Simulation summary

Formula	Space group	Case	Method	Remark	Result	lab value
orthorhombic CaMgAu	Pnma, #62	-	the Boltzmann equation for a metal (on r²SCAN's electron-phonon coupling, with PBEsol's spin-orbit correction)	-	mean free path of electrons at 300 K 10.0 nm; phonon-limited resistivity at 300 K in r2SCAN, with any correction for spin-orbit coupling 19.93 μΩ cm; resistivity at 300 K of a square wire 8 nm wide in r2SCAN, with any correction for spin-orbit coupling 28.0 μΩ cm; Drude lifetime of the electrons at 300 K in r2SCAN, with any correction for spin-orbit coupling 14.9 fs; ratio of the highest to the lowest resistivity by direction in r2SCAN, with any correction for spin-orbit coupling 1.55; phonon-limited resistivity at 300 K along the best direction in r2SCAN, with any correction for spin-orbit coupling 16.50 μΩ cm	-
Cu2ZnSiTe3S	Cm	-	Boltzmann equation in r²SCAN	-	share of the lattice thermal conductivity that is tunnelling between modes at 300 K by the Boltzmann equation in r2SCAN 1.17 %; ratio of the best direction's lattice thermal conductivity to the worst's at 300 K by the Boltzmann equation in r2SCAN 1.15; lattice thermal conductivity in its worst direction at 300 K by the Boltzmann equation in r2SCAN 5.58 W/(m K); mean width of the phonons, as a share of their frequency, at 300 K by the Boltzmann equation in r2SCAN 1.73 %; mean lattice thermal conductivity in r2SCAN at 300 K 6.03 W/(m K)	-
orthorhombic La3InTe2	Immm, #71	-	Boltzmann equation in the hybrid HSE06	-	share of the lattice thermal conductivity that is tunnelling between modes at 300 K by the Boltzmann equation in HSE06 1.51 %; mean width of the phonons, as a share of their frequency, in HSE06 at 300 K 0.6 %	-
tetragonal Ca2MnO4	I4/mmm, #139	-	r²SCAN	-	energy of formation -2.82 eV/atom	-
tetragonal Sc4TiN5	I4/mmm, #139	double counting: fixed, bands: r2scan, kelvin: 600, wavelength: 633	r²SCAN+DMFT at 600 K with no U on the anions and a fixed double counting	-	paramagnet's gap in DMFT's optics 0.0 eV; reflectance at 633 nm by DMFT 22 %; absorption coefficient at 633 nm by DMFT 10.9 per μm; weight of the conductivity under 0.5 eV by DMFT, as a share of the bands' 92 %; solar absorptance of a metal's flat surface by DMFT 65 %; daylight transmittance of a metal's 10 nm film by DMFT 59.2 %	-
orthorhombic ZnFe2O4	Imma, #74	-	r²SCAN+U	-	energy of formation -1.68 eV/atom	ZnFe2O4 (Fd-3m): formation enthalpy = -1171.6 kJ/mol (298 K)
Sr(SH)I	P63mc	-	r²SCAN+rVV10	-	shear modulus 8 GPa; Young's modulus 22 GPa	-
rhombohedral NaLuTe2	R-3m, #166	-	Boltzmann equation in r²SCAN+rVV10	-	share of the lattice thermal conductivity that is tunnelling between modes at 300 K by the Boltzmann equation in r2SCAN 3.48 %; ratio of the best direction's lattice thermal conductivity to the worst's at 300 K by the Boltzmann equation in r2SCAN 2.15; lattice thermal conductivity in its worst direction at 300 K by the Boltzmann equation in r2SCAN 1.33 W/(m K); mean width of the phonons, as a share of their frequency, at 300 K by the Boltzmann equation in r2SCAN 2.24 %; mean lattice thermal conductivity at 300 K by the Boltzmann equation in r2SCAN 2.35 W/(m K)	-
monoclinic Ta2CoSi2	C2/m, #12	-	r²SCAN+rVV10	-	density 11.44 g/cm³; energy above competing phases 39 meV/atom; cohesive energy 6.88 eV/atom; states at Fermi level 0.28 per eV per atom	-
ThCr2Si2-type BaPd2As2	-	-	r²SCAN	-	energy of formation -0.83 eV/atom	-
orthorhombic InS	-	-	a fit to the RPA's screening (on r²SCAN's bands)	-	inverse range of the screening 1.24 Å⁻¹	-
thortveitite-type Sc2Ge2O7	-	-	r²SCAN+rVV10	-	volume 12.4 Å³/atom	-
kermesite (Sb2OS2)	-	-	strained cells' levels (r²SCAN, without spin-orbit coupling)	-	electrons' deformation potential 2.6 eV	-
tetragonal In2TeO6	P42/mnm, #136	-	r²SCAN	-	volume 12.4 Å³/atom	-
cubic Al8SbAs7	F-43m, #216	-	r²SCANh	-	static permittivity 10.1	-
rhombohedral ThHg6	R-3, #148	-	r²SCAN	-	net moment 0.00 μB/atom	-
CdInSbTe	R3m	-	r²SCAN+rVV10	-	lattice thermal conductivity along a at 300 K by the Boltzmann equation in r2SCAN 5.54 W/(m K); lattice thermal conductivity along b at 300 K by the Boltzmann equation in r2SCAN 5.54 W/(m K); lattice thermal conductivity along c at 300 K by the Boltzmann equation in r2SCAN 5.27 W/(m K); free path beyond which half of the heat is carried at 300 K by the Boltzmann equation in r2SCAN 111.9 nm; mean lattice thermal conductivity with one isotope of each element at 300 K by the Boltzmann equation in r2SCAN 5.51 W/(m K); share of the heat-carrying phonons' scattering that is by four-phonon collisions at 300 K by the Boltzmann equation in r2SCAN 25.0 %	-
rhombohedral HoIr3Ge7	R-3c, #167	-	r²SCAN+rVV10	-	density 11.34 g/cm³; energy above competing phases -27 meV/atom; states at Fermi level 0.08 per eV per atom	-
monoclinic Dy3BiO3	C2/m, #12	element: O, site: O2	BSE on r²SCAN	-	depth of the O K edge's first peak under the conduction band by the Bethe-Salpeter equation -1.2 eV; linear dichroism of the O K edge 1.81 Mb	-
chalcopyrite ZnSnP2	-	-	HSE06+D3	-	calculated least direct gap 1.91 eV; density 4.67 g/cm³; energy above competing phases -35 meV/atom	band gap = 1.66 eV, density = 4.52 g/cm³ (chalcopyrite, 298 K, X-ray)
cubic Hg2Sb2O7	Fd-3m, #227	-	r²SCAN+rVV10	-	density 9.03 g/cm³; energy above competing phases -70 meV/atom; cohesive energy 3.71 eV/atom	-
LuScO3	P63cm	-	r²SCAN	-	bulk modulus 168 GPa	-
B11 TiCu	-	-	GGA-PBEsol	-	shear modulus 68 GPa; Young's modulus 178 GPa	TiCu (amorphous): Young's modulus = 96.7 GPa (293 K)
Sr4As2O	I4/mmm	-	r²SCAN's bands fitted to HSE06's (with spin-orbit coupling)	-	band gap of the bands used, in HSE06 with spin-orbit coupling 1.75 eV	-
orthorhombic LaAuO3	Pbcm, #57	temperature: 300, mass of: Au, mass: 79.0	Boltzmann equation in the hybrid HSE06, with Au's mass set to 79	-	share of the lattice thermal conductivity that is tunnelling between modes at 300 K by the Boltzmann equation in HSE06, with one element's mass changed 4.99 %; share of the heat-carrying phonons' scattering that is by four-phonon collisions at 300 K by the Boltzmann equation in HSE06, with one element's mass changed 3.9 %; free path beyond which half of the heat is carried at 300 K by the Boltzmann equation in HSE06, with one element's mass changed 50.3 nm; lattice thermal conductivity along a at 300 K by the Boltzmann equation in HSE06, with one element's mass changed 5.54 W/(m K); lattice thermal conductivity along b at 300 K by the Boltzmann equation in HSE06, with one element's mass changed 4.79 W/(m K); lattice thermal conductivity along c at 300 K by the Boltzmann equation in HSE06, with one element's mass changed 8.21 W/(m K)	-
Ti3N2	R-3c	-	GGA-PBEsol	-	shear modulus 148 GPa; Young's modulus 370 GPa	-
ScV2O6	Cm	-	r²SCANh	the magnetic order is undecided	largest atomic moment 0.69 μB; magnetisation 0.10 T; lead of parallel spins over the best other order 0.0 meV per magnetic atom	-
monoclinic HfZr4O	C2/c, #15	(201) face	r²SCAN	-	surface energy 1.95 J/m2	-
pyroxene-type BiGaO3	-	-	r²SCAN	-	density 7.77 g/cm³; energy above competing phases 16 meV/atom; cohesive energy 4.38 eV/atom	-
rhombohedral Ti2Co3Sn2	R3m, #160	-	r²SCAN+DMFT at 600 K with a fixed double counting, paramagnetic, with an assumed rate for phonons	-	resistivity at 600 K by DMFT 431 μΩ cm	-
orthorhombic MgAlSi	Pnma, #62	(101) face	r²SCAN	-	surface energy 0.77 J/m2	-
tetragonal Rb2VF4	I4/mmm, #139	-	r²SCAN	-	energy of formation -3.05 eV/atom	-